When a free-standing (111) slab of polar orthorhombic (Pca21) ZrO₂ with 10 cation layers (polar axis c, with 1 × (F⁻ added on the positive face and O replaced by F on the negative face) per 46 Å² cell) is calculated with r2SCAN+rVV10 (remark: not checked against measurements; the k-mesh can miss a band edge), the IP of the P+ surface is 7.16 eV, the IP (P⁻ surface) is 6.75 eV, the E_vac − E_CBM at the positive polar face is 3.15 eV, the electron affinity χ of the negatively poled surface is 2.73 eV and the theoretical VBM–CBM gap (counting any surface states) is 4.02 eV.
When the reaction [C2H5O]* + HfCp(NMe2)3 → NMe2* + [C2H5O]Hf(C5H5)(NMe2)2 (HfCp(NMe2)3 = (cyclopentadienyl)tris(dimethylamido)hafnium) at a full inhibitor layer of ethanol (bound by EtOH → C2H5O* + ½ H2; 5.7 per nm²), less one molecule per cell, on bare Ru(0001) (1.57 nm² cell) is calculated with r2SCAN+rVV10 (remark: not checked against measurements; the separated products may be too high), the ΔEr for non-interacting reactants going to non-interacting products is 0.34 eV.
When a Ge vacancy near the SiO₂/strained Si₀.₇₅Ge₀.₂₅(001) interface (in-plane lattice parameter of Si) (0.5 Å into the Si0.75Ge0.25 from interface 1, at a site bonded to 1 Ge + 3 Si, Fermi level at the VBM of Si0.75Ge0.25, against Ge) is calculated with HSE06 (remark: one site in one model; includes a wider rearrangement of the stack; a lower state of another sort isn't counted; not checked against measurements), the E_form(q = -2) is 3.61 eV.
We ran ωB97X-D3(BJ) on the SiH₃N(CH₃)₂ + Al(CH₃)₂Cl → SiH₂ClN(CH₃)₂ + AlH(CH₃)₂ ligand-exchange transition state in the gas phase (singlet path) and found that its magnitude of ν_imag is 83 1/cm, its Si–Al distance for the extra bond between the two reactants is 2.95 Å, its MBO(Si–Al) for the additional bond between reactants 1 and 2 is 0.13 and its Hirshfeld fragment charge (first reactant) is 0.01 e.
When the band of the bend of SiH bonded to C and two Cl (2 modes per cell) at the reacting site after the step SiH2Cl2(g) → SiHCl2* + H* (at the two atoms of one dimer (bare Si and bare C)) on bare Si(001) slab with the (2×1) reconstruction (2.4 nm² cell) is calculated with PBEsol (remark: not checked against measurements; the product may have lower forms), the IR intensity per cell with the field normal to the surface is 34 km/mol.
When Si on In's site next to interstitial O in bixbyite In2O3 (Ia-3) (charge 0, spin 1/2, on the In site with 6 O at a mean 2.19 Å, about C1 symmetry, nucleus: O with 3 In at 2.07 to 2.25 Å and 1 O at 2.09 Å, part of the defect and with the most spin) is calculated with DD-PBE0 on HSE06 geometries (remark: this charge is never the stable one), the ¹⁷O isotropic hyperfine coupling constant is -57.3 MHz, the oxygen-17 anisotropic hyperfine constant b, defined by A∥ = a + 2b is -110 MHz, the ¹⁷O quadrupolar coupling constant CQ is -8.39 MHz and the Voronoi spin population of the atom is 0.681 electrons.
We ran r2SCAN+rVV10//rev-vdW-DF2 on Ru(OH)(a) → RuO(a) + H(a) on the (110) face of CsCl-prototype RuSi terminated by both Ru and Si (remark: this method puts whole depositions too far uphill) and found that its energy of reaction with all species adsorbed separately is 0.69 eV.
When the reaction butanal → C4H7O* + H* (by C-H scission) on Cu₂O(100) surface bearing 5.6 bridging OH groups per nm², representing the native oxide of copper (1.43 nm² cell) is calculated with rev-vdW-DF2//r2SCAN+rVV10 (remark: not checked against measurements), the adsorbed-product state energy with respect to the isolated reactants (with annealing of the surface) is -0.17 eV.
When MoCl₅ on clean InP(110) (coverage 0.68 per nm², intact) is calculated with RPBE-D3//r2SCAN+rVV10 (remark: the same calculation in r2SCAN+rVV10 missed its lab check; partly dissociated, with a bond stretched by over 18%), the E_ads (negative for stable adsorption) is -1.87 eV.
We ran ωB97M-V/C-PCM//B3LYP-D4 on the splitting of Ge(GeH₃)(SiH₃)(OH)-GeH₃ (a cluster standing in for SiGe) at its Ge-Ge bond by HF in water (3 further explicit waters, etchant at 1 mol/L, direct path with no adduct) (remark: this method missed its lab check; ωB97M-V's barriers for Ge and SiGe are far above those from measured etch rates) and found that its Gibbs free energy of activation ΔG‡ at 25 °C for the greatest climb from the reactants or any previously reached minimum is 141.3 kJ mol⁻¹ and its common logarithm of the transition-state theory (TST) rate per bond per second in 1 molar etchant at 25 °C is -12.0.
When the reaction Si(OH)(OtBu)3 → C12H27O4Si* + H* (by O-H scission, opening one of the surface's Si-O bonds; Si(OH)(OtBu)3 = tris(tert-butoxy)(hydroxy)silane) on methylated amorphous SiO2 (a model of SiOCH), with 2.8 Si-CH3 and 1.4 OH per nm² (1.45 nm² cell, gas at 10 Pa) is calculated with transition-state theory on ωB97M-V//r2SCAN+rVV10 (remark: r2SCAN+rVV10 missed its lab check on sticking probabilities; a lower path may exist; one patch of a glass that a learned potential made; the slab may have a lower form; with estimated vibrations), the log10 k_fwd (k_fwd in s⁻¹, adsorbed reactant) at 250 °C is -2.2.
We ran PBEsol on r2SCAN geometries on Fe migration by the interstitial mechanism in TiSi2 (Fddd) (axes a < b < c) and found that its Fe magnetic moment at the saddle point is 0.65 Bohr magnetons.
When Re(Al) in wurtzite AlN (charge +2, 2 unpaired electrons) is calculated with r²SCAN, the on-site force constant of Re along the softest direction is 22.6 eV/Å², the on-site force constant of Re along the intermediate principal axis is 36.9 eV/Å² and the Re self-force constant along the stiffest principal axis is 36.9 eV/Å².
When a freestanding [001]-oriented nanowire, 0.63 nm in diameter, of MoSi₂ (I4/mmm) (18 atoms per repeat, as Mo6Si12, 300 K, current along the wire) is calculated with r²SCAN (remark: not checked against measurements; another spin state competes), the ballistic Landauer conductance at μ − EF = -0.2 eV is 3.59 G₀, the ballistic Landauer conductance at μ − EF = -0.1 eV is 4.48 G₀, the ballistic Landauer conductance at μ − EF = +0.1 eV is 3.00 G₀ and the ballistic Landauer conductance at μ − EF = +0.2 eV is 2.53 G₀.
We ran LC-ωPBE-D3(BJ)/SMD//B3LYP-D4 on Si–O bond scission in Si(OH)₂F-OSiH₃, a molecular model of SiO₂, via acidic hydrolysis with H₃O⁺ in water (4 further explicit waters, etchant at 1 mol/L, associative path) (remark: this method missed its lab check; in ωB97M-V/SMD it lies below a neighboring minimum, so is no barrier from that side; probably too high, as the hydronium must stay beside the bond) and found that its ΔG(separated reactants → TS2) at 25 °C (H transfer) is 57.4 kJ mol⁻¹.
When Ru_i in a-Si:H ([H] = 10 at.%) (mean over cells' lowest sites) is calculated with PBEsol on r2SCAN geometries (remark: not checked against measurements; a learned potential made the glass; an electronic state is unsure), the charge-state transition level (0/-) referenced to the VBM is 0.65 eV.
When a Ga atom (bonded to 3 O; to 4 O without the defect; 2.42 Å from the defect) at an O vacancy holding one H (charge +1; as H on metal; the missing O was bonded to 2 Ga and 1 Zn; nearest metals Ga at 1.9 Å, Zn at 1.9 Å, Ga at 2.4 Å, Ga at 3.7 Å and Zn at 3.9 Å) in amorphous InGaZnO_x (In/Ga/Zn molar ratio 1/3/2) is calculated with HSE06 on r2SCAN geometries (remark: such values missed their lab check; a learned potential made the glass), the C_Q (e²qQ/h) of ⁷¹Ga is 62.4 MHz.
We ran r2SCAN ΔSCF on r2SCAN+rVV10 geometries on a C atom (bonded to H, O and 2 C) of intact adsorbed iPrOH on bare Mo(110) (coverage 0.89 per nm²) (remark: not checked against measurements) and found that its core-level C 1s binding-energy shift (relative to C bonded to H, O and 2 C in gaseous iPrOH, after adding the adsorbate-free surface's work function) is -0.79 eV, its initial-state part of the C 1s shift (relative to C bonded to H, O and 2 C in gaseous iPrOH, after adding the adsorbate-free surface's work function) is 1.90 eV and its final-state (screening) part of the C 1s shift (relative to C bonded to H, O and 2 C in gaseous iPrOH, after adding the adsorbate-free surface's work function) is -2.69 eV.
When a Ga atom (bonded to 4 O; 3.95 Å from the defect) at interstitial H (charge -1; as a hydroxyl; nearest metals Zn at 2.5 Å, In at 2.7 Å, Ga at 2.9 Å, In at 3.0 Å and In at 3.0 Å) in amorphous InGaZnO₄ cooled from the melt at 270 K/ps is calculated with HSE06 on r2SCAN geometries (remark: such values missed their lab check; a learned potential made the glass; it may ionize in a larger cell; metals trap two of the electrons, and in HSE06 such forms are almost never as stable as charge +1), the C_Q (e²qQ/h) of ⁷¹Ga is 17.0 MHz.
When the gas-phase reaction BEt3 + NH3 → BEt2(NH2) + C2H6 is calculated with ωB97M(2)//PBE0-D3(BJ) (remark: not checked against measurements; the barrier from the reactants' complex may be much higher), the enthalpy of activation, ΔH‡, at T = 298 K for a single step, with separated reactants as the zero of enthalpy is 92.4 kJ mol⁻¹.
We ran r²SCAN on Hg substituting for Al at the Σ7 (321)[-111] symmetric tilt grain boundary in fcc Al (one Hg atom per 0.30 nm² of boundary, pulled along its normal at 0 K with the lateral lattice held, 52-site bicrystal 4.9 Å across at its narrowest with boundaries 14 Å apart, strain counted from the clean bicrystal's length, tension positive) and found that its normal stress at 0% strain is -1.7 GPa, its normal stress at 3% strain is 1.6 GPa, its normal stress at 6% strain is 3.7 GPa, its normal stress at 9% strain is 5.4 GPa, its normal stress at 12% strain is 6.4 GPa and its normal stress at 13.5% strain is 7.0 GPa.
When gaseous Ga(OMe)3 (name: trimethoxogallium) is calculated with binary-encounter-Bethe (BEB) theory on Hartree-Fock orbitals with an ωB97M-V threshold (remark: not checked against measurements), the ⟨σ_ion v⟩ for Maxwellian electrons at kT_e = 2 eV is 2.3e-16 m³/s, the ⟨σ_ion v⟩ for Maxwellian electrons at kT_e = 3 eV is 2.1e-15 m³/s, the ⟨σ_ion v⟩ for Maxwellian electrons at kT_e = 5 eV is 1.5e-14 m³/s and the ⟨σ_ion v⟩ for Maxwellian electrons at kT_e = 10 eV is 9e-14 m³/s.
When amorphous BN (sp²-bonded) containing one interstitial Al atom (charge +1, mean over cells) is calculated with PBEsol on r2SCAN geometries (remark: not checked against measurements; the glass is a bond-switching model; an electronic state is unsure; may be too low, as a lower state was found; a lower path may be missing), the barrier to diffuse 10 Å from its lowest-energy site is 4.60 eV.
When the reactant-side complex (gas-phase oxidative addition, Co(CO)₂(NO) + NH₃ → CoH(NH₂)(CO)₂(NO)) (singlet) is calculated with PBE0-D3(BJ)//ωB97X-D3(BJ) (remark: not checked against measurements; spin-contaminated), the enthalpy change from the free reactants at 298 K is -93.6 kJ mol⁻¹.